Computed values

Crystal; System; Theory; Remark; Result
fcc Cu(111) / Sc-terminated C15 Al2Sc(111) junction; listed bottom to top, 4:1 surface-cell match, strain ≤ 2.8%, close-packed rows parallel; DFT (r2SCAN); "this method missed its lab check; an idealized interface"; work of adhesion (between the lower Cu and the upper Al2Sc) 2.98 J/m²
CsCl-type RuAl(110) / 6 atomic planes of rock-salt TiN(001) / CsCl-type RuAl(110) junction; bottom-to-top order, 7:10:7 commensurate interface supercell (surface cells per layer), max. strain 0.9%, layer-to-layer twist of close-packed rows 9°, then 9°; DFT (r2SCAN); "this method missed its lab check; an idealized interface; it has moments that may be an artifact"; work of adhesion (between the TiN and the upper RuAl) 2.22 J/m²
bcc Mo(110) / bcc W(110) junction; the lowest in energy of 3 small samples, listed from the bottom up, strained by up to 0.3%, close-packed rows parallel, with about 25% of the atoms exchanged at random between the two interfacial planes; RPBE; "the same calculation in r2SCAN missed its lab check; the mixing is imposed, and needn't be stable"; work of adhesion (between the lower Mo and the upper W, including the energy of unmixing) 5.78 J/m²
the fcc Cu(111) / fcc Rh(111) junction; listed from the bottom up, matched at 13:12 surface cells, strained by up to 1.1%, each crystal's close-packed rows turned from the last one's by 16°; RPBE; "the same calculation in r2SCAN missed its lab check; an idealized interface"; work of adhesion (between the lower Cu and the upper Rh) 2.46 J/m²